DFT results

c-boron phosphide, La substitutional on B (LaB), uncharged defect, lanthanum relaxed away from the ideal site
functional: PBEsol (partly with r2SCAN force constants) + T-matrix
remark: not checked against measurements; from a small supercell, whose images affect the defect strongly; the force constants are rough
lowest resonant phonon-scattering frequency (sharp or broad, from the scattering phase shifts): 1.5 THz

an intermediate of the gas-phase ligand exchange Zr(N(CH3)2)4 + AlCl3 → Zr(N(CH3)2)3Cl + Al(N(CH3)2)Cl2, singlet, with both the old and the new bonds, off the path
functional: ωB97X-D3(BJ)
Al-N distance (bond that the reaction forms): 1.89 Å
Al-N Mayer bond order (bond that the reaction forms): 0.70

diffusion of the pair of substitutional C and a vacancy on Si sites in bulk fluorite NiSi2
functional: DFT (PBEsol)
remark: not checked against measurements; the defect's lowest form includes an antisite, and might come apart
migration barrier: 1.44 eV

amorphous In-Ga oxide (In:Ga = 1:5), O atom (of a hydroxyl; neighbours Ga at 1.97 Å (which has 5 O), Ga at 2.10 Å (5 O), Ga at 2.23 Å (5 O); H at 0.964 Å; 0.96 Å from the defect) at interstitial H (charge -1; as a hydroxyl; nearest metals Ga at 2.6 Å, Ga at 2.6 Å, Ga at 2.7 Å, Ga at 2.8 Å and Ga at 3.0 Å)
functional: LAK ΔSCF on r2SCAN geometries
remark: a learned potential made the glass; metals trap two of the electrons, and in HSE06 such forms are almost never as stable as charge +1; includes a lasting rearrangement of the glass; without the cell's charged background, about 0.2 eV higher per unit of positive charge
core-level O 1s binding-energy shift (relative to its element's mean in the defect-free film): 1.61 eV

a-InGaZnO (In:Ga:Zn = 3:2:1), O atom (neighbours Ga at 2.08 Å (which has 6 O), In at 2.12 Å (6 O), Ga at 2.19 Å (5 O), In at 2.28 Å (6 O); 3.9 Å from the defect) at interstitial H (charge -1; as H on metal; nearest metals Ga at 1.7 Å, Ga at 1.9 Å, Ga at 2.8 Å, Ga at 2.9 Å and In at 3.3 Å)
functional: HSE06 ΔSCF on r2SCAN geometries
remark: not checked against measurements; a learned potential made the glass; usually not the lowest form at this charge; without the cell's charged background, about 0.2 eV higher per unit of positive charge
core-level O 1s binding-energy shift (relative to its element's mean in the defect-free film): -0.71 eV

MFM capacitor at 0 V (ferroelectric: tetragonal P4mm BaTiO3 (001), both electrodes: Pt (001)), 25 cation planes, BaO termination, platinum (fcc) strained to fit the film, abrupt single-domain model, counting from the interface P is directed away from
functional: r2SCAN+rVV10
remark: not checked against measurements
mean cation Bader charge in cation plane 19: 1.56 e
mean cation Bader charge in cation plane 20: 2.28 e
mean cation Bader charge in cation plane 21: 1.56 e
mean cation Bader charge in cation plane 22: 2.28 e
mean cation Bader charge in cation plane 23: 1.57 e
mean cation Bader charge in cation plane 24: 2.27 e

a shorted capacitor of wurtzite Al0.67Sc0.33N (0001) between Mo(110) electrodes, 8 cation planes thick, ordered alloy with zigzag chains of the rarer cation, bcc Mo strained to fit the film, abrupt single-domain model, with Nb in place of the metal of the electrode's first plane at its top interface, polarized toward the top interface
functional: LDA on r2SCAN+rVV10 geometries
remark: the same calculation in HSE06 missed its lab check
electron barrier (interface that the polarization points away from): 0.78 eV
electron barrier (interface that the polarization points toward): 1.04 eV
hole barrier (interface that the polarization points away from): 2.02 eV
hole barrier (interface that the polarization points toward): 1.76 eV

SiO2 (amorphous, OH surface density 4.1/nm²), etch step (*O)SiF3 + HCl(g) + NH3(g) → *OH + NH3(g) + SiClF3(g) (HCl breaking the last Si-O back bond, with NH3 as the proton's relay; once the site has reacted with 2 HF), Si site with initial Si-F bond lengths of 1.56, 1.57 and 1.57 Å and Si-O of 1.60 Å, cleavage of the 1.60 Å bond, 1.45 nm² surface cell
functional: rev-vdW-DF2//r2SCAN+rVV10
remark: not checked against measurements; one patch of a glass that a learned potential made; one site of one small amorphous model; the surface is metastable, as it has a lower form
reaction energy (from the separated reactants to the separated products): 0.25 eV

MoSSe bilayer undergoing AbA BcB → AbA CaC interlayer sliding, layers Se-Mo-S (lower) and S-Mo-Se (upper) counted from the bottom, compressed along the stacking direction at 4 GPa, stacking written bottom first, anions in caps
functional: optB86b-vdW
remark: the same calculation in r2SCAN+rVV10 missed its lab check; sensitive to the choice of valence shells
width of a shear domain wall (Frenkel-Kontorova model): 2.44 nm

Zr segregated at the Σ7 (321)[-111] symmetric tilt grain boundary in fcc Rh, solute swapped for a Rh atom 2.4 Å from the plane of the boundary, one per 0.81 nm² of boundary area
functional: DFT (r2SCAN)
remark: this method missed its lab check
segregation energy from a substitutional site in bulk Rh (negative if bound): -0.05 eV

gas-phase ion-pair formation e⁻ + Sn(iPr)(NMe2) → Sn(iPr)⁻ + NMe2⁺ (rearranged) + e⁻
functional: B2GP-PLYP-D3(BJ)//ωB97X-D3(BJ)
remark: not checked against measurements
thermochemical threshold energy at 0 K: 7.55 eV

one Pb atom on free-standing monolayer 1H-MoTe2 with O in place of one Te of the upper face
functional: RPBE on r2SCAN+rVV10 geometries
remark: the same calculation in r2SCAN+rVV10 missed its lab check; the saddle is unconfirmed
energy relative to the free atom (at the transition state for passing through): 1.81 eV
energy relative to an adatom on the pristine sheet (at the transition state for passing through): 2.46 eV

hydroxylated β-Ga2O3(010), with 5.8 terminal OH and 5.8 bridging OH per nm², Cl atom (in AlCl2; bonded to Al) of the adsorbed product of the step O-H* + AlCl3 → O-AlCl2* + HCl, coverage 0.73 per nm²
functional: r2SCAN on r2SCAN+rVV10 geometries
remark: the product may have lower forms
Bader charge of Cl (ground state): -0.82 e
Bader charge of Cl (with the core hole, counting its charge): 0.02 e
adsorbate's gain of Bader electrons with the core hole (which overstates the charge transfer): 0.16

gallium zinc oxide (amorphous, 1 Ga per 5 Zn), Zn atom (bonded to 4 O; 2.43 Å from the defect) at interstitial H (charge -1; as a hydroxyl; nearest metals Zn at 2.2 Å, Zn at 2.4 Å, Zn at 2.4 Å, Zn at 2.4 Å and Zn at 2.8 Å)
functional: DFT (r2SCAN)
remark: such values missed their lab check; a learned potential made the glass; it may ionize in a larger cell; metals trap two of the electrons, and in HSE06 such forms are almost never as stable as charge +1; includes a lasting rearrangement of the glass
quadrupole coupling C_Q of ⁶⁷Zn: -17.5 MHz
field-gradient asymmetry η: 0.78

capacitor at V = 0 (film: wurtzite Al0.67Sc0.33N (0001), both electrodes: RhAl (001) with Rh termination), 8 cation planes thick, ordered alloy with zigzag chains of the rarer cation, CsCl-type RhAl strained to fit the film, abrupt single-domain model, polarized from bottom to top, with one N moved from the film's outermost layer into the electrode at the bottom interface, one per 83 Å², neutral cell, planes counted from the interface that the polarization points away from
functional: r2SCAN+rVV10
remark: not checked against measurements; the electrode is strained by up to 5.3%
density of states at the Fermi level in cation plane 1: 0.030 per eV per cation
density of states at the Fermi level in cation plane 2: 0.0040 per eV per cation
density of states at the Fermi level in cation plane 3: 0.00044 per eV per cation
density of states at the Fermi level in cation plane 4: 0.00012 per eV per cation
density of states at the Fermi level in cation plane 5: 0.00036 per eV per cation
density of states at the Fermi level in cation plane 6: 0.0018 per eV per cation

elementary step Si3H8* + I* → SiH3SiH2SiH2* + HI* on hexagonal MoSi2(10-11) with Si termination
functional: harmonic transition-state theory on rev-vdW-DF2
remark: this method missed its lab check on barriers; the surface itself rearranges; the barrier may be too low, as DFT didn't follow the whole path
log10 of the forward rate constant in s⁻¹ (200 °C, per site at unit coverages): -1.1
log10 of the forward rate constant in s⁻¹ (300 °C, per site at unit coverages): 1.1
log10 of the forward rate constant in s⁻¹ (400 °C, per site at unit coverages): 2.6